Calculated properties

Formula; Symmetry; Method; Bulk modulus B0 [GPa]
tetragonal CePdAl₃; -; DFT-PBEsol; 97
Si5C3; I-42m; DFT-PBEsol; 170
Ti₆PtTe₂; P-62m; DFT-PBEsol; 136
Ba3As; R-3m; PET-OMat-S (machine-learned potential); 12
Mn₆BSiGe; P-6; MACE-MPA-0 (machine-learned potential); 136
PdNi₄; C2/m; SevenNet-l3i5 (machine-learned potential); 191
Cs₄RbCuSb₂; R-3m; SevenNet-0 (machine-learned potential); 14
Ca₂RuGa₃; P6₃/mmc; PET-OMAD-S (machine-learned potential); 69